Computed values

Na3PSe3S in No. 160; GGA-PBEsol; formation energy -0.79 eV/atom